r2SCAN+rVV10 run on bare monoclinic ZrO2(-111), etch step *Zr + *OH + HBr(g) → *Zr-Br + H2O(g) (HBr turning OH into H2O; once the site has reacted with 1 HBr), 1.33 nm² cell finished: zirconium-bromine distance in the transition-state geometry, for the bond that forms = 3.12 Å, oxygen-hydrogen distance in the transition-state geometry, for the bond that forms = 1.78 Å, Br-H separation at the saddle point (bond broken in the reaction) = 1.47 Å, O-Zr distance at the transition state, a bond that the reaction breaks, shorter of two = 2.23 Å, O-Zr distance at the transition state, a bond that the reaction breaks, longer of two = 2.28 Å, lower bound on the imaginary frequency of the first-order saddle point = 64 cm⁻¹